## hydrogen interstitial close to the amorphous Al2O3/amorphous SiO2 interface, 0.3 Å into the amorphous SiO2 from interface 2, bonded to 1 O at charge +1, bonded to 1 Al at charge -1
HSE06 hybrid DFT results
remark: one site in one model; its depth differs with its charge; this method missed its lab check
(+1/-1) charge transition level above the VBM of amorphous Al2O3: 3.85 eV
separation between the amorphous Al2O3 conduction-band edge and the +1/-1 trap level, EC − Et: 1.58 eV
(+1/-1) charge transition level above the VBM of amorphous SiO2: 4.34 eV
separation between the amorphous SiO2 conduction-band edge and the +1/-1 trap level, EC − Et: 3.13 eV